{"formula": "Mo(C₆H₆)(CO)₃ on Mo(110) with 9.1 preadsorbed NH per nm²", "case": "1.75 nm² cell", "xc": "rev-vdW-DF2", "remark": "this method missed its lab check on clean surfaces; the layer rearranges into a lower form than its reference; it may split as it lands", "change in adsorption energy relative to the clean surface (positive = weaker binding) [eV]": 1.53}
{"formula": "H2O adsorbed on Rh(211) precovered with 1.7 (MeCp) per nm²", "case": "1.78 nm² cell", "xc": "optB88-vdW//rev-vdW-DF2", "remark": "the same calculation in rev-vdW-DF2 missed its lab check on clean surfaces; the layer rearranges into a lower form than its reference; the clean surface's cell may differ in width", "change in adsorption energy relative to the clean surface (positive = weaker binding) [eV]": 0.10}
{"formula": "MoO₂Br₂ adsorbed on Si-terminated Mo₃Si(110) with 17.7 × 10¹⁴ atoms/cm² of predeposited Si", "case": "1.35 nm² cell", "xc": "optB88-vdW//rev-vdW-DF2", "remark": "the same calculation in rev-vdW-DF2 missed its lab check on clean surfaces; the surface itself rearranges; an adsorbed state may be short-lived; it may split as it lands; the search may have missed a lower arrangement of the layer", "change in adsorption energy relative to the clean surface (positive = weaker binding) [eV]": 1.03}
{"formula": "CHOH adsorbed on Ru(0001) precovered with 2.5 acac per nm²", "case": "1.59 nm² cell, acac: acetylacetonate", "xc": "r²SCAN+rVV10//rev-vdW-DF2", "remark": "the same calculation in rev-vdW-DF2 missed its lab check on clean surfaces; an adsorbed state may be short-lived; the clean surface's cell may differ in width", "change in adsorption energy relative to the clean surface (positive = weaker binding) [eV]": -0.06}
{"formula": "N atom on Ir(111) precovered with 2.5 N,N′-dimethylacetamidinate (Me-amd) groups per nm²", "case": "1.61 nm² cell, Me-amd: N,N'-dimethylacetamidinate", "xc": "optB88-vdW//rev-vdW-DF2", "remark": "the same calculation in rev-vdW-DF2 missed its lab check on clean surfaces; the clean surface's cell may differ in width", "change in adsorption energy relative to the clean surface (positive = weaker binding) [eV]": -0.02}
{"formula": "SiHCl3 adsorbed on Si-terminated tetragonal MoSi2(112) precovered with 1.8 C6H6 per nm²", "case": "1.65 nm² cell", "xc": "optB88-vdW//rev-vdW-DF2", "remark": "the same calculation in rev-vdW-DF2 missed its lab check on clean surfaces; the clean surface's cell may differ in width", "change in adsorption energy relative to the clean surface (positive = weaker binding) [eV]": -0.25}
{"formula": "SiH₂CH₃ adsorbed on the Ni/Si-terminated (111) surface of NiSi precovered with 1.3 iPr-amd per nm²", "case": "1.54 nm² cell, iPr-amd: N,N'-diisopropylacetamidinate", "xc": "optB88-vdW//rev-vdW-DF2", "remark": "the same calculation in rev-vdW-DF2 missed its lab check on clean surfaces; the clean surface's cell may differ in width", "change in adsorption energy relative to the clean surface (positive = weaker binding) [eV]": 0.11}
{"formula": "Cl-precovered (10.3 atoms/nm²), Si-terminated C54-TiSi₂(111) with adsorbed SiH₂I₂", "case": "1.36 nm² cell", "xc": "rev-vdW-DF2", "remark": "this method missed its lab check on clean surfaces; the surface itself rearranges; the layer rearranges into a lower form than its reference; a pose with a barely broken bond is lower; an adsorbed state may be short-lived; it may split as it lands; the layer has a lower arrangement that the search missed; may include a further rebuilding of the surface; it binds differently on the clean surface", "change in adsorption energy relative to the clean surface (positive = weaker binding) [eV]": 0.01}
{"formula": "SiH2I adsorbed on Co/Si-terminated CoSi(100) precovered with 0.6 iPr-dad per nm²", "case": "1.56 nm² cell, iPr-dad: 1,4-diisopropyl-1,4-diazabutadiene", "xc": "r²SCAN+rVV10//rev-vdW-DF2", "remark": "the same calculation in rev-vdW-DF2 missed its lab check on clean surfaces; the slab's lower magnetic state isn't used; the clean surface's cell may differ in width", "change in adsorption energy relative to the clean surface (positive = weaker binding) [eV]": -0.15}